Relaxed structures from a DFT study of these cases:
- an N dangling bond (backed by three Ga) with Se in place of the N near the interface of SiO2 on the polar faces of Al0.25Ga0.75N
- an N dangling bond (backed by three Ga) near the interface of SiO2 on the polar faces of Al0.25Ga0.75N

They can include metastable forms and reference structures, such as a clean host or a free molecule. Learned potentials proposed many of the starting structures, and made any amorphous part.

A periodic cell (Al20Ga59H5N74O73SeSi33), relaxed in r2SCAN:
265
Lattice="11.4786 0 0 -0.4415 11.4701 0 0.8757 -0.6175 24.9292" pbc="T T T"
Se 3.994 2.558 0.343
N 2.274 8.763 0.404
N 8.502 7.167 0.515
N 6.293 4.947 0.622
N 5.424 7.879 0.643
N 9.407 4.144 0.722
N 3.292 5.696 0.716
N 0.159 6.39 0.713
N 4.595 10.994 0.717
N 1.825 0.262 0.807
N 7.26 1.854 0.805
N 7.727 10.294 0.805
N 10.363 1.08 0.879
N 0.946 3.352 0.869
N 10.68 9.491 0.851
Ga 10.273 7.655 1.247
Ga 4.089 9.223 1.18
Ga 6.763 0.05 1.345
Ga 8.053 5.418 1.276
Ga 1.911 7.005 1.261
Ga 7.211 8.491 1.274
Al 0.987 9.957 1.255
Ga 3.632 0.586 1.433
Al 0.592 1.565 1.399
Ga 9.03 2.346 1.376
Ga 5.996 3.19 1.353
Ga 11.131 4.669 1.397
Al 5.028 6.152 1.352
Al 9.431 10.81 1.383
Ga 2.652 4.015 1.48
N 8.016 5.414 3.249
N 10.26 7.669 3.225
N 7.141 8.45 3.241
N 4.086 9.168 3.217
N 1.074 9.924 3.19
N 6.757 0.062 3.303
N 3.678 0.791 3.349
N 0.61 1.59 3.287
N 8.959 2.372 3.325
N 5.89 3.184 3.3
N 11.155 4.653 3.323
N 4.996 6.178 3.255
N 1.96 6.97 3.251
N 9.417 10.758 3.275
N 2.774 3.973 3.386
Ga 10.75 9.463 3.847
Ga 1.895 0.267 3.9
Ga 10.302 1.081 3.903
Ga 7.185 1.851 3.93
Ga 4.113 2.619 3.894
Ga 9.37 4.169 3.929
Al 6.298 4.935 3.902
Al 3.253 5.723 3.914
Ga 0.154 6.447 3.893
Ga 8.492 7.193 3.894
Al 5.412 7.95 3.857
Al 2.366 8.718 3.879
Ga 7.641 10.242 3.9
Ga 4.566 10.962 3.917
Ga 1.001 3.372 3.957
N 1.907 0.301 5.839
N 10.296 1.082 5.845
N 6.304 4.934 5.801
N 3.22 5.727 5.815
N 8.502 7.213 5.848
N 5.399 7.989 5.775
N 2.385 8.703 5.81
N 10.75 9.48 5.802
N 7.167 1.817 5.877
N 4.104 2.619 5.851
N 0.977 3.405 5.885
N 9.422 4.183 5.874
N 0.173 6.42 5.863
N 7.604 10.278 5.864
N 4.582 10.97 5.886
Ga 8.958 2.366 6.446
Ga 2.771 3.922 6.447
Al 1.914 6.95 6.43
Al 4.124 9.218 6.448
Ga 9.41 10.752 6.437
Al 6.749 0.061 6.467
Ga 3.683 0.812 6.458
Ga 0.586 1.588 6.476
Ga 5.877 3.155 6.486
Al 11.166 4.664 6.455
Ga 8.058 5.43 6.514
Ga 4.999 6.213 6.505
Ga 10.282 7.712 6.455
Ga 7.158 8.478 6.494
Ga 1.032 9.988 6.454
N 11.167 4.641 8.341
N 1.918 6.931 8.332
N 6.746 0.085 8.368
N 3.655 0.861 8.427
N 0.625 1.553 8.417
N 8.959 2.361 8.368
N 5.848 3.203 8.444
N 2.8 3.889 8.391
N 10.257 7.742 8.403
N 4.161 9.2 8.366
N 1.046 10.058 8.421
N 9.419 10.745 8.376
N 8.016 5.416 8.471
N 5.048 6.218 8.504
N 7.117 8.457 8.461
Al 4.104 2.65 8.949
Ga 0.101 6.438 8.941
Ga 2.367 8.73 8.923
Al 1.931 0.339 9.02
Ga 10.286 1.078 8.973
Ga 7.193 1.884 9.024
Ga 1.018 3.368 9.038
Ga 9.399 4.141 9.024
Ga 3.263 5.655 9.041
Ga 7.641 10.259 8.999
Ga 4.55 11.013 9.011
Al 6.306 4.925 9.148
Ga 8.496 7.213 9.106
Ga 10.749 9.509 9.064
Al 5.409 7.983 9.157
N 4.078 2.694 10.797
N 10.283 1.101 10.878
N 9.42 4.087 10.94
N 0.137 6.47 10.862
N 2.345 8.664 10.867
N 7.675 10.274 10.918
N 1.957 0.357 10.973
N 7.247 1.895 10.97
N 0.983 3.29 10.987
N 3.193 5.697 11.034
N 8.52 7.223 11.048
N 4.52 10.996 11.008
N 6.303 4.916 11.118
N 5.332 8.062 11.146
N 10.795 9.557 11.063
Al 1.858 6.925 11.195
Ga 3.763 0.95 11.43
Ga 6.778 0.1 11.525
Ga 11.187 4.656 11.53
Ga 1.14 10.021 11.523
Ga 9.411 10.817 11.543
Al 0.532 1.522 11.553
Al 9.008 2.351 11.562
Ga 5.82 3.064 11.609
Ga 2.738 3.865 11.675
Ga 8.155 5.392 11.687
Ga 10.312 7.718 11.741
Ga 7.206 8.525 11.692
Al 3.933 9.311 11.684
Ga 4.965 6.208 11.824
O 5.176 2.051 13.089
O 2.763 9.692 13.137
O 11.714 0.945 13.173
H 2.789 3.753 13.195
O 6.928 -0.095 13.294
O 9.313 2.136 13.257
O 11.409 5.158 13.258
H 10.532 7.851 13.251
O 8.722 5.281 13.4
O 7.54 8.903 13.459
O 4.974 6.146 13.659
O 9.085 11.042 13.739
Si 10.304 1.087 13.966
Si 7.504 10.398 14.045
Si 10.116 5.266 14.207
Si 5.296 2.334 14.692
Si 3.034 9.34 14.748
O 6.446 3.497 14.842
O 3.307 7.763 14.847
Si 4.179 6.405 15.042
O 4.387 10.155 15.012
O 3.806 2.741 15.183
O 10.216 4.03 15.24
O 10.14 6.587 15.189
O 3.046 5.254 15.277
O 10.661 1.481 15.492
O 5.73 1.087 15.623
O 6.95 10.475 15.573
O 1.22 3.243 15.698
Si 2.752 3.766 15.849
O 1.851 9.698 15.8
Si 5.433 10.98 15.919
Si 11.127 2.969 16.016
O 7.826 5.633 15.961
Si 7.203 4.116 16.141
Si 9.013 6.731 16.324
O 5.121 6.569 16.395
O 8.682 8.329 16.538
O 10.887 9.831 16.679
O 8.225 3.04 16.784
Si 0.948 9.551 17.156
O 6.031 4.286 17.253
O 3.053 3.804 17.419
Si 9.453 9.491 17.387
O 5.002 10.64 17.441
O 10.713 3.075 17.591
Si 5.668 5.783 17.745
O 8.518 10.791 17.7
O 9.548 6.278 17.785
O 1.061 8.072 17.856
Si 9.164 3.012 18.119
O 1.435 10.673 18.253
O 6.997 6.322 18.571
Si 3.146 4.682 18.751
O 4.451 5.649 18.793
O 1.857 5.656 18.848
O 8.968 1.644 18.936
O 9.892 9.011 18.877
Si 5.38 -0.284 18.96
Si 8.461 0.127 19.045
O 4.479 1.069 19.027
Si 8.531 5.847 18.976
O 8.708 4.237 19.088
Si 1.447 7.186 19.182
O 6.885 0.133 19.324
Si 1.668 -0.3 19.805
O 2.757 7.903 19.813
O 3.286 3.533 19.873
O 4.423 10.004 19.976
O 2.207 1.188 20.142
Si 3.637 1.971 20.101
O 11.58 -0.417 20.156
O 11.699 7.041 20.245
Si 9.965 9.944 20.214
O 9.035 6.561 20.337
O 8.627 10.823 20.335
Si 3.228 9.159 20.713
O 1.972 10.165 20.823
Si 10.325 7.238 21.072
O 10.134 8.823 21.343
O 4.588 2.037 21.412
O 7.16 3.242 21.979
O 3.532 8.583 22.199
Si 5.846 2.369 22.357
O 10.313 6.587 22.579
O 6.3 1.079 23.146
O 1.626 7.099 23.139
O 11.676 4.095 23.271
O 2.806 4.525 23.345
O 7.395 6.244 23.294
O 5.849 8.752 23.309
O 4.198 -0.436 23.392
O 10.142 1.975 23.436
O 5.306 3.775 23.36
O 4.861 6.329 23.412
O 1.606 0.711 23.481
Ga 7.275 4.294 23.49
O 9.137 4.614 23.527
Si 2.604 8.288 23.507
O 7.514 10.722 23.509
O 8.659 8.207 23.572
O 10.145 10.391 23.56
Ga 5.635 10.691 23.622
Ga 1.268 5.447 23.701
Si 9.07 6.594 23.653
O 1.637 9.59 23.697
Ga 11.27 0.574 23.822
Si 6.129 7.295 23.792
Si 2.711 -0.381 23.927
Si 10.33 3.511 23.858
Si 4.233 4.903 23.868
Si 8.704 9.783 23.934
H 8.111 1.182 24.707
H 1.893 2.758 24.775
H 11.534 8.956 24.757

A periodic cell (Al20Ga59H5N74O73SeSi33), relaxed in r2SCAN:
265
Lattice="11.4786 0 0 -0.4415 11.4701 0 0.8757 -0.6175 24.9292" pbc="T T T"
Se 4.085 2.722 0.425
N 2.296 8.845 0.44
N 8.51 7.188 0.482
N 4.654 10.99 0.576
N 9.391 4.159 0.682
N 6.285 4.926 0.727
N 3.285 5.784 0.741
N 0.157 6.449 0.713
N 5.44 7.914 0.672
N 1.887 0.375 0.817
N 10.746 9.555 0.848
N 7.806 10.318 0.85
N 10.407 1.117 0.928
N 7.284 1.887 0.863
N 0.966 3.42 0.874
Ga 8.049 5.433 1.248
Ga 10.29 7.715 1.234
Ga 4.11 9.251 1.21
Ga 6.803 0.071 1.332
Ga 1.909 7.071 1.274
Ga 7.229 8.514 1.302
Al 1.039 10.05 1.266
Ga 3.733 0.657 1.363
Al 0.626 1.646 1.439
Ga 9.061 2.383 1.404
Ga 11.11 4.719 1.359
Al 5.036 6.169 1.377
Al 9.497 10.852 1.446
Ga 6.057 3.216 1.515
Ga 2.646 4.122 1.502
N 8.043 5.455 3.247
N 10.279 7.723 3.217
N 4.113 9.217 3.223
N 1.106 9.985 3.194
N 6.783 0.086 3.294
N 3.731 0.83 3.302
N 0.645 1.642 3.312
N 11.166 4.697 3.302
N 5.014 6.218 3.284
N 1.972 7.022 3.267
N 7.166 8.485 3.256
N 9.455 10.797 3.318
N 8.99 2.405 3.351
N 5.93 3.208 3.415
N 2.792 4.022 3.405
Ga 1.946 0.321 3.893
Ga 10.341 1.124 3.931
Ga 4.127 2.657 3.91
Ga 9.39 4.213 3.936
Al 6.33 4.986 3.93
Al 3.27 5.772 3.932
Ga 0.166 6.488 3.887
Ga 8.522 7.226 3.899
Al 5.434 7.987 3.871
Al 2.386 8.766 3.888
Ga 10.789 9.501 3.868
Ga 7.67 10.274 3.915
Ga 4.595 11.005 3.93
Ga 7.227 1.863 3.971
Ga 1.016 3.431 3.967
N 1.943 0.342 5.832
N 6.332 4.977 5.823
N 3.242 5.767 5.828
N 5.424 8.03 5.784
N 2.411 8.744 5.816
N 10.785 9.514 5.817
N 10.329 1.115 5.867
N 7.201 1.838 5.905
N 4.121 2.651 5.862
N 0.996 3.444 5.892
N 9.446 4.217 5.882
N 0.192 6.455 5.861
N 8.531 7.249 5.854
N 7.632 10.312 5.875
N 4.61 11.008 5.892
Al 1.932 6.989 6.432
Al 6.776 0.088 6.49
Ga 3.709 0.846 6.475
Ga 0.623 1.623 6.486
Ga 8.99 2.399 6.462
Ga 5.902 3.187 6.484
Ga 2.79 3.96 6.452
Al 11.188 4.701 6.464
Ga 8.087 5.467 6.525
Ga 5.021 6.252 6.513
Ga 10.311 7.747 6.468
Ga 7.184 8.51 6.502
Al 4.149 9.256 6.459
Ga 1.064 10.033 6.466
Ga 9.44 10.782 6.452
N 11.191 4.672 8.348
N 1.936 6.964 8.332
N 6.77 0.108 8.386
N 3.682 0.889 8.432
N 0.659 1.578 8.427
N 8.986 2.385 8.381
N 5.873 3.228 8.441
N 2.82 3.919 8.389
N 10.286 7.775 8.415
N 4.187 9.233 8.373
N 1.077 10.097 8.43
N 9.449 10.769 8.39
N 8.044 5.446 8.477
N 5.069 6.249 8.506
N 7.142 8.483 8.468
Al 4.125 2.677 8.944
Ga 2.389 8.761 8.926
Ga 10.318 1.103 8.982
Ga 7.216 1.911 9.027
Ga 1.041 3.393 9.042
Ga 9.425 4.166 9.026
Ga 3.281 5.685 9.035
Ga 0.126 6.467 8.952
Ga 7.669 10.284 9.008
Ga 4.569 11.046 9.032
Al 1.968 0.371 9.057
Al 6.328 4.951 9.137
Ga 8.524 7.243 9.111
Ga 10.788 9.54 9.086
Al 5.431 8.011 9.158
N 4.094 2.729 10.779
N 10.309 1.119 10.886
N 9.442 4.103 10.936
N 0.162 6.49 10.877
N 2.37 8.687 10.86
N 7.704 10.291 10.926
N 2.002 0.392 11.006
N 7.262 1.917 10.979
N 1.001 3.31 10.987
N 3.211 5.721 11.022
N 4.541 11.025 11.022
N 6.324 4.931 11.098
N 8.545 7.244 11.052
N 5.351 8.08 11.15
N 10.838 9.58 11.086
Al 1.884 6.954 11.195
Ga 6.803 0.113 11.526
Ga 3.814 1.005 11.521
Ga 11.207 4.672 11.526
Ga 9.443 10.831 11.547
Al 0.56 1.54 11.568
Al 9.028 2.368 11.565
Ga 5.826 3.082 11.581
Ga 1.19 10.054 11.593
Ga 2.757 3.892 11.657
Ga 8.168 5.407 11.664
Ga 7.227 8.54 11.691
Al 3.951 9.337 11.658
Ga 4.983 6.214 11.801
Ga 10.34 7.742 11.753
O 5.066 1.962 13.029
O 2.652 9.762 13.103
O 11.721 0.951 13.186
H 2.808 3.78 13.175
O 6.96 -0.058 13.297
O 9.314 2.125 13.257
O 11.397 5.133 13.267
H 10.542 7.856 13.267
O 8.698 5.252 13.38
O 7.531 8.912 13.46
O 4.995 6.026 13.627
O 9.098 11.029 13.748
Si 10.303 1.076 13.967
Si 7.51 10.406 14.046
Si 10.088 5.23 14.191
Si 5.2 2.262 14.641
O 3.268 7.692 14.581
Si 3 9.275 14.666
O 6.381 3.401 14.758
Si 4.135 6.357 14.95
O 4.401 10.034 14.862
O 3.728 2.714 15.14
O 10.15 3.991 15.222
O 2.99 5.231 15.23
O 10.101 6.543 15.176
O 10.629 1.45 15.503
O 5.601 1.005 15.561
O 6.917 10.467 15.564
O 1.15 3.234 15.678
Si 2.684 3.748 15.812
O 1.9 9.538 15.819
Si 5.365 10.899 15.835
O 7.748 5.584 15.88
Si 11.065 2.949 16.015
Si 7.115 4.07 16.054
O 5.03 6.595 16.322
Si 8.943 6.661 16.281
O 8.63 8.259 16.506
O 10.924 9.632 16.622
O 8.125 3.005 16.733
O 5.908 4.276 17.123
Si 0.967 9.379 17.154
Si 9.474 9.384 17.332
O 4.843 10.523 17.309
O 2.969 3.787 17.38
O 10.616 3.062 17.579
Si 5.576 5.771 17.649
O 8.628 10.746 17.602
O 9.457 6.173 17.739
O 1.08 7.923 17.903
Si 9.057 2.963 18.073
O 1.419 10.525 18.228
O 6.907 6.282 18.476
Si 3.122 4.61 18.739
O 4.376 5.643 18.715
O 9.875 8.903 18.831
Si 8.457 0.03 18.927
O 8.87 1.581 18.866
Si 8.415 5.777 18.918
Si 4.903 11.001 18.854
O 4.455 0.883 19.035
O 1.817 5.536 18.973
O 6.877 -0.074 19.079
O 8.561 4.163 19.06
Si 1.374 7.061 19.274
Si 1.659 -0.373 19.747
O 3.385 3.427 19.795
O 4.417 9.732 19.76
O 2.077 1.178 19.927
Si 3.569 1.84 20.023
O 2.59 7.81 20.031
Si 9.931 9.837 20.168
O 8.62 10.762 20.24
O 11.161 10.877 20.166
O 8.889 6.495 20.282
O 11.561 6.886 20.255
Si 3.252 9.119 20.711
O 2.119 10.272 20.805
Si 10.175 7.123 21.046
O 10.031 8.717 21.31
O 4.348 1.836 21.43
O 5.969 -0.3 21.92
O 3.643 8.704 22.242
Si 5.329 1.074 22.436
O 10.109 6.459 22.555
O 6.55 1.929 23.084
O 6.172 8.611 23.119
O 5.395 4.244 23.226
O 1.598 7.251 23.205
O 11.492 4.265 23.279
O 10.231 1.9 23.395
O 8.797 4.082 23.355
O 2.775 4.65 23.384
O 7.42 6.254 23.381
O 4.193 0.333 23.475
O 1.603 0.873 23.495
O 4.668 6.624 23.537
Si 2.694 8.357 23.535
Ga 6.027 10.348 23.453
O 8.203 -0.564 23.607
O 8.75 8.338 23.566
O 10.349 10.355 23.604
Ga 7.038 3.662 23.653
Ga 1.212 5.538 23.689
Si 8.968 6.753 23.669
O 1.901 9.79 23.668
Si 10.219 3.449 23.79
Si 6.161 7.22 23.819
Ga 11.331 0.584 23.875
Si 4.22 5.08 23.86
Si 2.744 -0.136 23.963
Si 8.883 9.862 24.006
H 8.123 1.245 24.765
H 1.926 2.813 24.781
H 11.569 9.04 24.756

A periodic cell (Al20Ga59H5N74O73SeSi33, charge +1, net moment 1 μB), relaxed in r2SCAN:
265
Lattice="11.4786 0 0 -0.4415 11.4701 0 0.8757 -0.6175 24.9292" pbc="T T T"
Se 4.121 2.71 0.264
N 2.293 8.844 0.419
N 8.534 7.211 0.495
N 4.658 11.006 0.546
N 9.406 4.178 0.689
N 3.326 5.788 0.722
N 0.184 6.437 0.699
N 5.446 7.948 0.664
N 1.845 0.346 0.81
N 7.289 1.914 0.836
N 6.328 5.027 0.792
N 7.792 10.342 0.832
N 10.388 1.124 0.919
N 0.983 3.404 0.85
N 10.731 9.551 0.867
Ga 4.104 9.282 1.207
Ga 6.795 0.1 1.327
Ga 3.713 0.657 1.298
Ga 8.116 5.473 1.326
Ga 1.926 7.07 1.268
Ga 10.322 7.711 1.251
Ga 7.24 8.545 1.316
Al 1.026 10.027 1.292
Al 0.609 1.639 1.438
Ga 9.06 2.397 1.415
Ga 2.659 4.124 1.448
Ga 11.138 4.715 1.368
Al 5.035 6.234 1.425
Ga 6.067 3.247 1.452
Al 9.486 10.858 1.451
N 3.73 0.853 3.24
N 10.293 7.724 3.222
N 4.118 9.232 3.209
N 1.112 9.983 3.2
N 6.784 0.106 3.279
N 0.644 1.646 3.302
N 8.994 2.42 3.349
N 2.814 4.021 3.347
N 11.184 4.7 3.299
N 8.065 5.47 3.276
N 5.021 6.243 3.299
N 1.986 7.024 3.252
N 7.174 8.498 3.257
N 9.454 10.805 3.316
N 5.927 3.232 3.352
Ga 1.953 0.329 3.883
Ga 10.341 1.13 3.939
Ga 4.139 2.663 3.895
Al 6.336 4.997 3.933
Al 3.277 5.774 3.927
Ga 0.18 6.492 3.898
Ga 8.536 7.248 3.924
Al 5.442 8.012 3.888
Al 2.395 8.77 3.893
Ga 10.791 9.509 3.878
Ga 7.67 10.294 3.924
Ga 4.591 11.029 3.913
Ga 7.224 1.885 3.958
Ga 1.034 3.43 3.957
Ga 9.412 4.216 3.957
N 1.953 0.349 5.817
N 4.13 2.659 5.838
N 6.339 4.982 5.816
N 3.246 5.767 5.815
N 5.43 8.042 5.787
N 2.42 8.748 5.811
N 10.789 9.523 5.818
N 10.335 1.123 5.866
N 7.202 1.852 5.887
N 1.01 3.451 5.877
N 9.458 4.224 5.888
N 0.202 6.461 5.859
N 8.538 7.262 5.864
N 7.634 10.324 5.874
N 4.611 11.021 5.871
Al 1.942 6.994 6.436
Al 6.777 0.101 6.487
Ga 3.714 0.856 6.475
Ga 0.631 1.629 6.486
Ga 8.993 2.405 6.467
Ga 5.907 3.195 6.489
Ga 2.8 3.964 6.455
Al 11.201 4.706 6.47
Ga 8.094 5.475 6.533
Ga 5.026 6.259 6.516
Ga 10.321 7.756 6.481
Ga 7.19 8.523 6.516
Al 4.154 9.269 6.462
Ga 1.071 10.041 6.468
Ga 9.445 10.791 6.46
N 11.201 4.676 8.348
N 1.944 6.969 8.328
N 6.774 0.118 8.379
N 3.687 0.898 8.425
N 0.666 1.584 8.421
N 8.99 2.391 8.38
N 5.877 3.235 8.437
N 2.828 3.924 8.386
N 10.296 7.78 8.421
N 4.193 9.244 8.37
N 1.083 10.105 8.426
N 9.454 10.775 8.391
N 8.05 5.453 8.477
N 5.075 6.255 8.501
N 7.149 8.492 8.472
Al 4.131 2.684 8.95
Ga 2.395 8.767 8.93
Ga 10.324 1.109 8.987
Ga 7.22 1.917 9.034
Ga 1.049 3.397 9.048
Ga 9.433 4.172 9.031
Ga 3.287 5.692 9.041
Ga 0.136 6.472 8.961
Ga 7.674 10.294 9.016
Ga 4.574 11.055 9.037
Al 1.976 0.378 9.062
Al 6.334 4.958 9.141
Ga 8.532 7.25 9.12
Ga 10.796 9.548 9.095
Al 5.436 8.018 9.162
N 4.099 2.736 10.781
N 10.315 1.125 10.887
N 9.447 4.108 10.937
N 0.17 6.494 10.883
N 2.375 8.691 10.858
N 7.709 10.298 10.931
N 2.01 0.398 11.007
N 7.266 1.922 10.982
N 1.008 3.313 10.989
N 3.216 5.726 11.022
N 4.545 11.032 11.021
N 6.329 4.936 11.097
N 8.551 7.25 11.057
N 5.356 8.083 11.15
N 10.845 9.586 11.09
Al 1.891 6.96 11.209
Ga 6.807 0.119 11.534
Ga 3.822 1.014 11.534
Ga 11.212 4.676 11.533
Al 0.565 1.542 11.574
Al 9.034 2.373 11.569
Ga 5.83 3.088 11.585
Ga 1.197 10.06 11.6
Ga 9.449 10.837 11.558
Ga 2.763 3.897 11.662
Ga 8.174 5.412 11.67
Ga 7.231 8.545 11.696
Al 3.957 9.342 11.657
Ga 4.989 6.217 11.807
Ga 10.346 7.747 11.76
O 5.058 1.958 13.028
O 2.652 9.763 13.098
O 11.722 0.942 13.186
H 2.812 3.789 13.18
O 6.957 -0.054 13.304
O 9.321 2.126 13.259
O 11.399 5.131 13.274
H 10.549 7.859 13.274
O 8.7 5.25 13.384
O 7.527 8.914 13.465
O 4.999 6.008 13.629
O 9.095 11.029 13.75
Si 10.306 1.074 13.971
Si 7.506 10.408 14.054
Si 10.09 5.225 14.197
Si 5.192 2.258 14.641
O 3.274 7.682 14.562
Si 3.001 9.264 14.657
O 6.375 3.394 14.757
O 4.4 10.025 14.858
Si 4.139 6.35 14.951
O 3.722 2.711 15.14
O 10.147 3.986 15.227
O 2.994 5.229 15.25
O 10.101 6.536 15.185
O 10.633 1.445 15.507
O 5.59 1 15.561
O 6.909 10.466 15.571
O 1.147 3.236 15.688
Si 2.682 3.744 15.821
O 1.896 9.515 15.807
Si 5.354 10.896 15.833
O 7.746 5.572 15.888
Si 11.063 2.944 16.02
Si 7.11 4.059 16.054
O 5.033 6.596 16.325
Si 8.94 6.649 16.286
O 8.614 8.245 16.507
O 10.919 9.597 16.617
O 8.118 2.993 16.734
O 5.904 4.27 17.124
Si 0.964 9.345 17.137
Si 9.468 9.365 17.325
O 4.81 10.527 17.305
O 2.968 3.768 17.393
O 10.61 3.053 17.584
Si 5.578 5.768 17.648
O 8.641 10.737 17.597
O 9.454 6.17 17.751
O 1.087 7.89 17.89
Si 9.051 2.951 18.071
O 1.412 10.487 18.217
O 6.906 6.273 18.488
Si 3.132 4.6 18.744
O 4.378 5.638 18.718
O 9.86 8.881 18.829
Si 8.454 0.019 18.913
O 8.86 1.571 18.868
Si 8.412 5.763 18.923
Si 4.897 10.986 18.851
O 1.827 5.521 18.999
O 6.875 -0.1 19.059
O 4.464 0.873 19.084
O 8.555 4.149 19.064
Si 1.374 7.047 19.268
Si 1.639 -0.385 19.716
O 2.024 1.182 19.841
O 3.408 3.42 19.81
O 4.408 9.712 19.752
Si 3.512 1.825 20.005
O 2.563 7.818 20.049
O 11.555 6.88 20.243
Si 9.914 9.822 20.158
O 8.608 10.752 20.235
O 11.152 10.851 20.162
O 8.887 6.459 20.307
Si 3.234 9.128 20.708
O 2.126 10.311 20.797
Si 10.178 7.119 21.033
O 10.008 8.707 21.309
O 4.155 1.759 21.492
O 5.93 -0.338 21.84
O 3.608 8.734 22.261
Si 5.074 0.871 22.427
O 10.157 6.481 22.568
O 6.169 8.639 23.096
O 1.641 7.171 23.165
O 5.48 4.146 23.266
O 8.893 4.169 23.318
O 11.566 4.202 23.278
O 4.06 0.07 23.449
O 6.185 1.588 23.409
O 10.172 1.913 23.411
O 2.849 4.587 23.375
O 7.448 6.252 23.411
Ga 6.039 10.394 23.43
O 1.541 0.846 23.486
O 4.75 6.565 23.48
Si 2.646 8.345 23.524
O 8.215 -0.546 23.554
O 8.71 8.338 23.565
O 10.341 10.344 23.596
Ga 1.276 5.48 23.682
Si 9.044 6.784 23.691
O 1.729 9.699 23.674
Si 10.262 3.458 23.806
Ga 7.178 4.294 23.782
Si 4.283 5.043 23.846
Si 6.166 7.274 23.828
Ga 11.267 0.588 23.869
Si 2.593 -0.24 23.971
Si 8.871 9.871 23.992
H 8.152 1.273 24.739
H 1.915 2.787 24.755
H 11.567 9.036 24.775
